According to PET-OMAD-S (machine-learned potential), In3AlAs4 (P3m1) (+1.5% biaxial strain in the (0001) plane) has a minimum optical phonon frequency ω_min at the Γ point (imaginary modes negative) of 36.26 cm^-1.
At the GFN1-xTB (tight binding) level, α-Ti (P63/mmc) (+0.5% uniaxial strain along [11-20]) shows a minimum optical phonon frequency ω_min at the Γ point (imaginary modes negative) of 151.8 cm^-1.